Simulation summary

Calculations on Immm K2PtS2(011) on Fm-3m PbS(100) with r2SCAN+rVV10 with HSE06 band edges yield a valence-band offset (K2PtS2 minus PbS) of -0.28 eV.